ωB97M-V/SMD//B3LYP-D4 gives the cleavage of the Si(OH)F-Si backbond by F⁻ in water on an edge of the H-capped Si10 cage model of Si(100) (1 M etchant, 3 more waters treated explicitly, associative channel) (remark: this method missed its lab check) a Gibbs free energy of association of the separated reactants into the reactant complex at 25 °C of 15.1 kJ/mol, a Gibbs free energy of the first intermediate (adduct) relative to the separated reactants at 25 °C of -0.3 kJ/mol, a ΔG of the second intermediate vs. separated reactants (bond broken, new group bound to the center, 25 °C) of 12.3 kJ/mol, a free energy of the H-transfer transition state TS3 relative to the isolated reactants at 25 °C of 20.1 kJ/mol and a ΔG<sub>PC</sub> relative to isolated reactants (T = 25 °C) of -100.4 kJ/mol. ωB97M-V/C-PCM//B3LYP-D4 predicts that the aqueous cleavage of the Si-O bond of Si(OH)3-OH by H3PO4 with H3O⁺ (3 further explicit waters, etchant at 1 mol/L, its parts already together, associative path) (remark: this method missed its lab check) has a Gibbs free energy of association of the separated reactants into the reactant complex at 25 °C of 15.2 kJ/mol, a free energy ΔG of the reaction intermediate referenced to infinitely separated reactants (adduct, 25 °C) of 42.9 kJ/mol, a ΔG‡(TS2) with respect to the separated reactants for Si–O bond scission at 25 °C of 47.9 kJ/mol and a ΔG<sub>PC</sub> relative to isolated reactants (T = 25 °C) of 9.3 kJ/mol. PBE0-D3(BJ)/SMD//B3LYP-D4 predicts that Si–H bond scission by NH<sub>3</sub>(aq) in the Si(SiH<sub>3</sub>)<sub>3</sub>–H cluster model of Si (microsolvated by 3 additional H2O, c(etchant) = 1 mol/L, direct path without an adduct) (remark: this method missed its lab check) has a Gibbs free energy of association of the separated reactants into the reactant complex at 25 °C of 32.3 kJ/mol, a G(TS1) − G(separated reactants) for Si-N formation and Si-H cleavage at 25 °C of 153.8 kJ/mol, a relative free energy of the post-cleavage intermediate carrying a new group on its center (25 °C, sum of isolated reactants set to zero) of 145.8 kJ/mol and a ΔG<sub>PC</sub> relative to isolated reactants (T = 25 °C) of 27.1 kJ/mol. PBE0-D3(BJ)/SMD//B3LYP-D4 predicts that HF-assisted hydrolysis of the Si–N bond in the silicon nitride cluster model Si(NH<sub>2</sub>)<sub>2</sub>(OH)-NHSiH<sub>3</sub> in aqueous solution (1 M etchant, 3 more waters treated explicitly, associative channel) (remark: this method missed its lab check) has a Gibbs free energy of association of the separated reactants into the reactant complex at 25 °C of -7.8 kJ/mol, a G<sub>rel</sub> of the 1st TS (forming Si–O bond, 25 °C, zero at separated reactants) of 20.2 kJ/mol, a Gibbs free energy of the first intermediate (adduct) relative to the separated reactants at 25 °C of 2.2 kJ/mol, a free energy of intermediate 2 (an adduct) with respect to the isolated reactants at 25 °C of -8.5 kJ/mol, a free energy at 25 °C of the third activated complex (2 hydrogen transfers) with the separated reactants taken as zero of 13.0 kJ/mol and a G(INT3, adduct) − G(separated reactants) at 25 °C of -30.7 kJ/mol. ωB97M-V/C-PCM//B3LYP-D4 gives the aqueous cleavage of the Si-Ge bond of Si(OSiH3)2(GeH3)-GeH3 (a cluster model of SiGe under its native oxide) by HF (3 further explicit waters, etchant at 1 mol/L, associative path) (remark: this method missed its lab check) a Gibbs free energy of association of the separated reactants into the reactant complex at 25 °C of 42.1 kJ/mol, a free energy of activation from the separated reactants to the first transition state at 25 °C (Si–F bond formation with 2 hydrogen transfers) of 61.7 kJ/mol, a Gibbs free energy of the first intermediate (adduct) relative to the separated reactants at 25 °C of 62.4 kJ/mol, a ΔG‡(TS2) with respect to the separated reactants for Si–Ge bond scission at 25 °C of 85.8 kJ/mol, a ΔG of the second intermediate vs. separated reactants (bond broken, new group bound to the center, 25 °C) of 44.8 kJ/mol and a ΔG<sub>PC</sub> relative to isolated reactants (T = 25 °C) of -76.5 kJ/mol. r2SCAN-D4/SMD//B3LYP-D4 predicts that the Si-Si dimer bond cleavage step of silicon etching by aqueous OH⁻ (modeled at Si(OH)-Si in a cage of nine Si atoms cut from Si(100) and capped with H) (microsolvated by 3 additional H2O, c(etchant) = 1 mol/L, direct path without an adduct) (remark: this method missed its lab check) has a Gibbs free energy of association of the separated reactants into the reactant complex at 25 °C of -24.9 kJ/mol, a G(TS1) − G(separated reactants) for Si-O formation and Si-Si cleavage at 25 °C of 41.7 kJ/mol, a relative free energy of the post-cleavage intermediate carrying a new group on its center (25 °C, sum of isolated reactants set to zero) of -35.2 kJ/mol, a G<sub>rel</sub> of the 2nd TS (H transfer, 25 °C, reference: reactants at infinite separation) of -31.4 kJ/mol and a ΔG<sub>PC</sub> relative to isolated reactants (T = 25 °C) of -96.0 kJ/mol. PBE0-D3(BJ)/SMD//B3LYP-D4 predicts that the aqueous cleavage of the Si-Si bond of SiH2(OH)-Si(SiH3)(GeH3)2 (a cluster model of SiGe) by water (3 further explicit waters, in pure water, direct path with no adduct) (remark: this method missed its lab check) has a Gibbs free energy of association of the separated reactants into the reactant complex at 25 °C of 10.4 kJ/mol, a Gibbs energy of the first transition state relative to the separated reactants (Si-O forms, Si-Si breaks and 2 H transfers, 25 °C) of 76.6 kJ/mol, a relative free energy of the post-cleavage intermediate carrying a new group on its center (25 °C, sum of isolated reactants set to zero) of 52.8 kJ/mol, a G<sub>rel</sub> of the 2nd TS (H transfer, 25 °C, reference: reactants at infinite separation) of 51.3 kJ/mol and a ΔG<sub>PC</sub> relative to isolated reactants (T = 25 °C) of -54.3 kJ/mol. PBE0-D3(BJ)/SMD//B3LYP-D4 predicts that the aqueous cleavage of the Si-Si bond of SiF-Si across the dimer of a nine-atom cage cut from Si(100) and capped with H (a cluster model of silicon) by water (extra explicit H2O: 3, medium: pure water, mechanism: direct with no adduct) (remark: this method missed its lab check) has a Gibbs free energy of association of the separated reactants into the reactant complex at 25 °C of 20.1 kJ/mol, a Gibbs energy of activation Δ‡G at 25 °C for step 1 (silicon–oxygen bond formation, silicon–silicon bond cleavage and hydrogen transfer) referenced to the separated reactants of 86.4 kJ/mol, a relative free energy of the post-cleavage intermediate carrying a new group on its center (25 °C, sum of isolated reactants set to zero) of 54.7 kJ/mol, a Gibbs energy ΔG at 25 °C of transition state 2 (2 hydrogen transfers) referenced to infinitely separated reactants of 57.9 kJ/mol and a ΔG<sub>PC</sub> relative to isolated reactants (T = 25 °C) of -60.9 kJ/mol. LC-ωPBE-D3(BJ)/SMD//B3LYP-D4 predicts that the aqueous Si(OH)<sub>3</sub>-CH(SiH<sub>3</sub>)<sub>2</sub> + F⁻ reaction (Si-C cleavage, SiC or SiCO cluster model) (1 M etchant, 3 more waters treated explicitly, associative channel) (remark: this method missed its lab check) has a Gibbs free energy of association of the separated reactants into the reactant complex at 25 °C of 16.6 kJ/mol, a G<sub>rel</sub> of the 1st TS (forming Si–F bond, 25 °C, zero at separated reactants) of 52.1 kJ/mol, a free energy ΔG of the reaction intermediate referenced to infinitely separated reactants (adduct, 25 °C) of 38.5 kJ/mol, a G<sub>rel</sub>(TS2) at 25 °C (Si–C bond rupture and H transfer, separated reactants = 0) of 126.4 kJ/mol and a ΔG<sub>PC</sub> relative to isolated reactants (T = 25 °C) of -38.6 kJ/mol. PBE0-D3(BJ)/SMD//B3LYP-D4 predicts that the Ga(OH)<sub>2</sub>(H<sub>2</sub>O)-OZn(OH)(H<sub>2</sub>O)<sub>2</sub> + HCl reaction in water (Ga-O cleavage, cluster model of In, Ga, Zn or Sn oxide, e.g. IGZO, ITO) (route starting with metal binding of the new group, in 1 M pre-associated etchant with 3 extra explicit solvent waters) (remark: this method missed its lab check; includes the metal's uptake of water; the metal may hold too few waters; forms with a further bridge, which can be much lower, were left out) has a Gibbs free energy of association of the separated reactants into the reactant complex at 25 °C of -56.7 kJ/mol, a G<sub>rel</sub> of the 1st TS (forming Ga–Cl bond, 25 °C, zero at separated reactants) of -26.3 kJ/mol, a ΔG(separated reactants → intermediate) at 25 °C, with the bond still intact and a new ligand other than water on the metal of -54.7 kJ/mol, a ΔG‡(TS2) with respect to the separated reactants for Ga–O bond scission at 25 °C of -14.9 kJ/mol and a ΔG<sub>PC</sub> relative to isolated reactants (T = 25 °C) of -28.8 kJ/mol. ωB97M-V/SMD//B3LYP-D4 predicts that the aqueous oxidation of the Si-C bond of Si(OH)3-CH2SiH3 (a cluster model of SiC or SiCO) by H2SO5 (3 more explicit waters, c(etchant) = 1 mol/L, etchant preassembled, oxidation in multiple steps) (remark: this method missed its lab check) has a Gibbs free energy of association of the separated reactants into the reactant complex at 25 °C of 13.8 kJ/mol, a free energy of activation from the separated reactants to the first transition state at 25 °C (Si–O bond formation with 2 hydrogen transfers) of 61.1 kJ/mol, a free energy ΔG of the reaction intermediate referenced to infinitely separated reactants (adduct, 25 °C) of 56.7 kJ/mol and a ΔG<sub>PC</sub> relative to isolated reactants (T = 25 °C) of -306.6 kJ/mol. r2SCAN-D4/SMD//B3LYP-D4 predicts that the aqueous cleavage of the Ge-Si bond of Ge(SiH3)(OH)2-SiH3 (a cluster model of SiGe) by HF (3 further explicit waters, etchant at 1 mol/L, associative path) (remark: this method missed its lab check) has a Gibbs free energy of association of the separated reactants into the reactant complex at 25 °C of 9.9 kJ/mol, a Gibbs free energy of the first intermediate (adduct) relative to the separated reactants at 25 °C of 46.0 kJ/mol, a ΔG‡(TS2) with respect to the separated reactants for Ge–Si bond scission at 25 °C of 142.8 kJ/mol, a ΔG of the second intermediate vs. separated reactants (bond broken, new group bound to the center, 25 °C) of 132.8 kJ/mol and a ΔG<sub>PC</sub> relative to isolated reactants (T = 25 °C) of -18.4 kJ/mol.